r2SCAN+SOC run on In6P2As3Sb (C2) finished: calculated gap between filled and empty levels = 0.141 eV
PET-OMat-S+D3(BJ) (machine-learned potential) run on NaAlI4 (I-4), Ga substituting for Al, 1 in 8 finished: substitution energy = 0.69 eV